1. monoclinic Cu2GeTeS2 in #9: hybrid DFT (HSE06) formation enthalpy -0.35 eV atom⁻¹
2. orthorhombic HfCrCo(302) surface in #38: DFT (r2SCAN) E_surf 2.36 J/m2
3. Li4CrO4 in Cmcm: r2SCAN+U formation enthalpy -2.16 eV atom⁻¹
4. tetragonal Ni4Ir in #87: DFT (r2SCAN) density 12.43 g/cm³, formation energy ΔEcp relative to the most competing phases 13 meV atom⁻¹, cohesive energy (E_coh) 5.14 eV atom⁻¹, Fermi-level density of states 1.25 per eV per atom
5. monoclinic Na6Si2Se7 in #15: r2SCAN+rVV10 shear modulus 12 GPa, modulus of elasticity in tension 32 GPa
6. Ho2MgTiO6 in P21/c: hybrid DFT (HSE06) formation enthalpy -3.44 eV atom⁻¹
7. hexagonal HfZrAg2Ga2(11-24) surface in #187: DFT (r2SCAN) WF 3.96 eV
8. Y4Zr3O12 in P-1: derived from HSE06, and from the study of self-trapping (r2SCAN, with the carrier's self-interaction removed), with any spin-orbit correction calculated bandgap with any SOC correction, minus the depth of the hole polaron level 3.77 eV